crystal	system	method	remark	kinetic energy of the reflected Ar [eV]	share of its energy that the reflected Ar keeps [%]	exit angle of the reflected Ar (from the normal) [degrees]	scattering angle of the reflected Ar (from its incident direction) [degrees]
bare germanium (100) with p(2×2) dimer buckling	one impact of a neutral 25 eV Ar atom, incident at 0° to the surface normal, trajectory 1.00 Å and 1.57 Å from two Ge atoms at depths of 1.6 Å and 3.0 Å below the top respectively, 0 K slab	r2SCAN molecular dynamics	not checked against measurements; one trajectory, not a mean	2.50	10.0	24	156
Mo(110)-(2×1)-O, 0.5 ML O in threefold hollow sites	one impact of a neutral 50 eV Ar atom, incident along the normal, on a line that passes 0.97 Å from Mo 0.1 Å below the top and 1.70 Å from Mo at the top, slab at 0 K	r2SCAN molecular dynamics	not checked against measurements; one trajectory, not a mean	5.36	10.7	18	162